Calculated properties

When a C atom (bonded to H, 2 C and Ru; one of 6 alike) of intact adsorbed RuCp2 on bare (0001)-oriented ruthenium surface (coverage 0.99 per nm²) is calculated with RPBE ΔSCF on r²SCAN+rVV10 geometries (remark: its lab check passed, but had no case like this; partly dissociated, with a bond stretched by over 18%; at best metastable, as a reacted form is lower), the Fermi-referenced C 1s XPS binding energy calibrated to a single measured peak is 284.63 eV.
We ran optB88-vdW//r²SCAN+rVV10 on the reaction Ru(EtCp)2 → C14H17Ru* + H* (by C-H scission; Ru(EtCp)2 = bis(ethylcyclopentadienyl)ruthenium) on W (110), bare (1.13 nm² cell) (remark: r2SCAN+rVV10 missed its lab check on barriers; crowded by its periodic images; the adsorbed molecule has a nearly broken bond) and found that its activation barrier from the adsorbed state is 0.42 eV.
We ran DFT (r2SCAN) on an O atom (bonded to 2 Ga and 2 Zn; to 2 Ga and 1 Zn without the defect; 3.43 Å from the defect) at interstitial H (charge -1; as a hydroxyl; nearest metals Ga at 2.4 Å, Zn at 2.5 Å, In at 2.5 Å, Zn at 3.0 Å and In at 3.0 Å) in low-density amorphous structure of InGaZnO4 at 4.75 grams per cubic centimetre (remark: such values missed their lab check; a learned potential made the glass; it may ionize in a larger cell; metals trap two of the electrons, and in HSE06 such forms are almost never as stable as charge +1) and found that its ¹⁷O C_Q is -2.72 MHz and its quadrupole asymmetry parameter η is 0.89.
When the gas-phase dissociative electron attachment e⁻ + Al(CH2Ph)Cl2 → Al(CH2Ph)Cl + Cl⁻ is calculated with r²SCAN-D4//ωB97X-D3(BJ) (remark: not checked against measurements), the minimum energy thermochemically required for the reaction at 0 K is 1.41 eV.
We ran r²SCAN on r²SCAN+rVV10 geometries on a slab model of the orthorhombic Pca21 HfO2 (111) surface (free-standing, 5 cation layers) (polar axis c, with 1 × (O replaced by N on the positive face and O replaced by F on the negative face) per 45 Å² cell) (remark: not checked against measurements) and found that its surface energy (mean of both faces, relative to the crystal and free HF and NH3 and H2O at 0 K) is 1.53 J/m2, its energy relative to the bulk monoclinic (P21/c) phase and free HF and NH3 and H2O at 0 K is 491.0 meV per cation, its E(parent bulk) − E(monoclinic P21/c bulk) is 61.7 meV per cation, its energy change from the bare film (per pair of charges put on the faces, taking up HF and NH3 and giving off H2O, negative if favorable) is 0.167 eV and its vacuum level (VL) offset of the +P face with respect to the −P face is -0.38 eV.
We ran B2GP-PLYP-D3(BJ)//ωB97X-D3(BJ) on the gas-phase dissociative ionization e⁻ + Ir(MeCp) → Ir⁺ + MeCp + 2 e⁻ (remark: not checked against measurements; includes a large, rough spin-orbit shift; a ground state's spin is unsure) and found that its minimum energy thermochemically required for the reaction at 0 K is 11.86 eV.
When a vacancy of As beside a vacancy of As in free-standing monolayer arsenene (buckled honeycomb) is calculated with hybrid DFT (HSE06) (remark: may be a broken-symmetry spin state; such sites, shapes and spins missed their lab check), the net magnetic moment from spin at q = -2 is 0.0 μB.
We ran transition-state theory on rev-vdW-DF2//r²SCAN+rVV10 on the reaction O-H* + Ta(NMe2)5 → O-Ta(NMe2)4* + HNMe2 (Ta(NMe2)5 = pentakis(dimethylamido)tantalum) at a full inhibitor layer of bis(dimethylamino)dimethylsilane (bound by SiMe2(NMe2)2 + H* → SiC4H12N* + C2H7N; 2.1 per nm²) on amorphous SiO2 with 4.1 OH per nm² (1.45 nm² cell, gas at 10 Pa) (remark: not checked against measurements; an unconfirmed saddle; one patch of a glass that a learned potential made; the slab has a lower form; with estimated vibrations) and found that its Arrhenius activation energy of the reaction from the adsorbed state at 250 °C is 1.50 eV, its log k (base 10, k in s⁻¹) for the surface reaction from the adsorbed state at 250 °C is -4.5, its base-10 logarithm of the reverse rate coefficient in s⁻¹ at 250 °C is 10.5 and its log10 of the fraction of impinging molecules that react at 250 °C is -18.0.
When a Cl atom (in Cl4Ta; bonded to Ta, and to Ti of the surface; Cl-Ta 2.53 Å, Cl-surface Ti 2.90 Å) of reacted TaCl5 (split into Cl4Ta (on Si and Ti) and Cl (on Ti)) on bare (001) surface of C54-TiSi2 (coverage 0.64 per nm²) is calculated with r²SCAN ΔSCF on r²SCAN+rVV10 geometries (remark: its lab check passed, but had no case like this; the thin slab distorts; the surface is metastable, as it has a lower form; other products may be lower), the Fermi-referenced Cl 2p3/2 XPS binding energy calibrated to a single measured peak is 198.83 eV.
When the reaction Al(CH3CH(CH2)CH3)2(CH3)* → Al(CH3CH(CH2)CH3)(CH3)* + CH3CH(CH2)CH3* on Al-terminated γ-TiAl(110) is calculated with RPBE//rev-vdW-DF2 (remark: this method puts whole depositions too far uphill), the Δ_rE for separately adsorbed species is -0.50 eV.
We ran r²SCAN+rVV10 on a rearranged model of F-containing a-Al2O3 with O replaced at an areal density of 1.8 nm⁻² by 2 F per O (1.11 nm² cell) (remark: a rebuilt layer, which a real surface needn't reach; from a provisional projection; one patch of a glass that a learned potential made) and found that its average ICOHP of intact back bonds to F and O before modification, for surface Al that bonds to 1 added F is -5.40 eV and its post-modification mean ICOHP of intact back-bonds to F and O at surface Al sites with 1 added F is -5.45 eV.
We ran DFT (PBEsol) on polar Pca2₁ HfO2 with cation-site Al and anion-site F fractions of 3.12% and 1.56% respectively (stress-free, one quasi-random Hf31AlO63F cell, uniform polarization reversal with oxygen crossing the cation planes, through Pbcm) (remark: not checked against measurements) and found that its ΔE_sw (switching barrier) is 160.9 meV per formula unit, its energy of the switched state referenced to the as-built state, dopants staying on the same sites is 0.1 meV per formula unit and its ½ΔP on switching, c-axis component is 69.5 μC/cm2.